formula	space group	system	theory	remark	result
Cs₃KGe	I4̄3m	-	r²SCAN	-	magnetic moment per atom 0.0 μ_B/atom
Sr₃AgCu₂O₆	Cmcm	-	r2SCAN+U	-	theoretical E_gap 1.0 eV
Cs₃MgTiBr₉	P6₃22	-	r2SCAN with independent particles and HSE06's gap, where absorption reaches 1 per μm	-	photon energy at which the absorption coefficient reaches 1 μm⁻¹ 2.96 eV
cubic GeTe	Fm-3m	-	r²SCAN	-	theoretical minimum direct energy gap 0.19 eV
AgMg₂AlS₄	I4̄2m	-	Boltzmann equation in r2SCAN	-	relative coherence contribution to the lattice thermal conductivity at 300 K (BTE, r2SCAN) 4.62 %; ratio of κL in the most conductive direction to that in the least conductive at 300 K (Boltzmann transport, r²SCAN) 1.06; worst-direction phonon thermal conductivity kph at 300 K (Boltzmann transport, r2SCAN) 3.61 W/(m·K); r2SCAN Boltzmann-equation mean phonon linewidth relative to frequency at 300 K 2.15 %; average lattice thermal conductivity at 300 K (r2SCAN) 3.7 W/(m·K)
delafossite AgCrO2	R-3m	-	r²SCAN	-	K0 160 GPa
Mg₃IrO₆	R3̄	-	Boltzmann equation in r2SCAN	without scattering by spins	ratio of κL in the most conductive direction to that in the least conductive at 300 K (Boltzmann transport, r²SCAN) 1.09; worst-direction phonon thermal conductivity kph at 300 K (Boltzmann transport, r2SCAN) 5.12 W/(m·K); r2SCAN BTE lattice thermal conductivity at 300 K, averaged over x, y and z 5.43 W/(m·K)
Ag4CuI5	P-1	-	r2SCAN+rVV10	-	lowest phonon frequency ω_min across Γ (acoustic modes excluded) and the cell-doubling q-points in vdW-inclusive r2SCAN 13 cm^-1
Zn₄Al₁₃O₂₂(NO₂)₂F	P1̄	-	r2SCAN+rVV10	-	mass per unit volume 4.00 g/cm^3; formation energy with respect to competing phases 71 meV per atom; cohesive energy (E_coh) 5.76 eV atom⁻¹
Zr5RuSb3	P63/mcm	(11-20) surface	r²SCAN	-	surface energy per unit area 1.2 J/m2
Li₃Pd₂CuH₉	P3̄m1	-	anisotropic Eliashberg theory in PBEsol	-	anisotropic Eliashberg Tc 10.0 K
Ge₃As₄	Pnma	-	HSE	-	E_f -0.1 eV atom⁻¹